Within DFT (LDA), HfO₂:Gd,Si (P21/c monoclinic), Gd on 6.25% and Si on 3.12% of cation sites, compensating vacancies on 1.56% of O sites (0 GPa, Hf₂₉Gd₂SiO₆₃ quasirandom supercell, single configuration) is found to have a direction-averaged clamped-strain static permittivity of 17.5, a lowest principal static κ at fixed strain of 14.8, a second-largest principal static permittivity at constant strain of 17.7 and an ε_max^S (static, largest principal value) of 20.1.

Within r²SCAN+rVV10, t-phase ZrO₂ (space group P42/nmc) with 6.25 cation% Si (+2% biaxial strain relative to the polar phase's (111) plane, lowest-energy orientation for this phase, one Zr₃₀Si₂O₆₄ SQS cell) (remark: this method missed its lab check; the tetragonal cell is distorted, and is tetragonal only on average) is found to have a direction-averaged clamped-strain static permittivity of 30.0, a static permittivity normal to the film at fixed strain, with its fourfold axis at about 55° to the film's normal of 25.3, a lowest principal static κ at fixed strain of 21.4, a second-largest principal static permittivity at constant strain of 29.0 and an ε_max^S (static, largest principal value) of 39.5.

Within DFT (LDA), anatase TiO2 with 2 In for Ti and 1 O vacancy in 8 formula units (lowest arrangement found, stress-free, space group P1, the ideal anatase cell's axes a ≤ b, single domain at 0 K and fixed strain) (remark: the same calculation in r2SCAN+rVV10 missed its lab check; the anatase cell is probably only metastable; the anatase cell is partly reconstructed) is found to have an average static dielectric constant of 19.1, a static dielectric constant along a of 15.1, a static permittivity in the b direction of 21.9 and a c-axis static dielectric constant of 20.1.

Sr₂TiO₄:Pb (Ruddlesden-Popper structure, 2 Pb in place of Sr per 4 f.u.) (lowest arrangement found, stress-free, space group P-1, the ideal Ruddlesden-Popper cell's axes a ≤ b, single domain at 0 K and fixed strain) was studied in DFT (LDA) (remark: the same calculation in r2SCAN+rVV10 missed its lab check), where its average static dielectric constant equals 50.1, its static dielectric constant along a equals 76.6, its static permittivity in the b direction equals 49.3 and its c-axis static dielectric constant equals 24.4.

polar orthorhombic (Pca21) ZrO2 with N on 3.12% of the anion sites and compensating vacancies on 1.56% of the O sites ((111) film at 0% biaxial strain, Zr32O61N2 cell) was studied in DFT (LDA) (remark: not checked against measurements), where its direction-averaged clamped-strain static permittivity equals 24.6, its out-of-plane static dielectric constant at fixed strain equals 25.0, its ε∞ (mean) equals 5.59, its κ along the long axis a (static, fixed strain) equals 21.4, its static dielectric constant along b at fixed strain equals 26.1 and its static dielectric tensor component ε33 at fixed strain, with 3 along the polar axis c equals 26.4.

Within r²SCAN+rVV10, Zr:HfO₂, tetragonal P42/nmc, 75% cation-site substitution, dopants ordered into adjacent cation planes in turn perpendicular to the polar-phase b axis (fully relaxed Zr₂₄Hf₈O₆₄ supercell) (remark: this method missed its lab check) is found to have a direction-averaged clamped-strain static permittivity of 54.1, a lowest principal static κ at fixed strain of 18.0, a second-largest principal static permittivity at constant strain of 70.6 and an ε_max^S (static, largest principal value) of 73.6.

perovskite SrTiO3 with 1 Zr for Ti in 4 formula units ((110) film at -2% biaxial strain, space group P1, pseudocubic axes a ≤ b, single domain at 0 K and fixed strain) was studied in r²SCAN+rVV10 with PBEsol's Born charges and ε∞ (remark: this method missed its lab check; for one orientation of the dopants; the cell is polar, so this may be a frozen ferroelectric's response; omits the quantum motion that keeps real SrTiO3 non-polar), where its average static dielectric constant equals 136, its static relative permittivity along the film normal equals 64.9, its static dielectric constant along a equals 83.2, its static permittivity in the b direction equals 81.8 and its c-axis static dielectric constant equals 243.

Within DFT-PBEsol, Hf₀.₅Zr₀.₅O₂:Gd,Ga (P21/c monoclinic), Gd on 6.25% and Ga on 6.25% of cation sites, compensating vacancies on 3.12% of O sites (0 GPa, Hf₁₄Zr₁₄Gd₂Ga₂O₆₂ quasirandom supercell, single configuration) is found to have a direction-averaged clamped-strain static permittivity of 19.8, a lowest principal static κ at fixed strain of 16.8, a second-largest principal static permittivity at constant strain of 21.2 and an ε_max^S (static, largest principal value) of 21.5.

Within DFT (LDA), P42/nmc-phase HfO₂ (tetragonal) (pinned to the (111) surface mesh of the polar phase at 0% biaxial strain, own lowest-energy film orientation) (remark: the same calculation in r2SCAN+rVV10 missed its lab check; functionals disagree widely) is found to have a direction-averaged clamped-strain static permittivity of 57.6, a static permittivity normal to the film at fixed strain, with its fourfold axis at about 55° to the film's normal of 62.5, a lowest principal static κ at fixed strain of 18.0, a second-largest principal static permittivity at constant strain of 66.8 and an ε_max^S (static, largest principal value) of 87.9.

TiO₂ (rutile) ((100) film at +3% biaxial strain, space group Pnn2, the ideal rutile cell's axes, single domain at 0 K and fixed strain) was studied in DFT-PBEsol (remark: the same calculation in r2SCAN+rVV10 missed its lab check; the cell is polar, so this may be a frozen ferroelectric's response; undoped rutile TiO2 comes out much too soft), where its average static dielectric constant equals 118, its static relative permittivity along the film normal equals 104, its static dielectric constant along a equals 104, its static permittivity in the b direction equals 165 and its c-axis static dielectric constant equals 84.5.

Within DFT (LDA), tetragonal (P42/nmc) HfO2 with Ti on 6.25% of the cation sites (clamped to the polar phase's (001) plane at -1% biaxial strain, in its own lowest orientation, one quasi-random Hf30Ti2O64 cell) (remark: the same calculation in r2SCAN+rVV10 missed its lab check; the tetragonal cell is distorted, and is tetragonal only on average) is found to have a direction-averaged clamped-strain static permittivity of 26.4, an out-of-plane static dielectric constant (constant strain, c axis in plane) of 30.3, a lowest principal static κ at fixed strain of 19.9, a second-largest principal static permittivity at constant strain of 27.2 and an ε_max^S (static, largest principal value) of 32.0.

Within r²SCAN+rVV10, P42/nmc-phase HfO₂ with 6.25% Si cation substitution and uncompensated vacancies on 3.12% of the O sites (0 GPa, Hf₃₀Si₂O₆₂ quasirandom supercell, single configuration) (remark: this method missed its lab check; the tetragonal cell is distorted, and is tetragonal only on average; the cell is held, and may deform if free; functionals disagree widely) is found to have a direction-averaged clamped-strain static permittivity of 76.6, a lowest principal static κ at fixed strain of 19.5, a second-largest principal static permittivity at constant strain of 56.7 and an ε_max^S (static, largest principal value) of 153.7.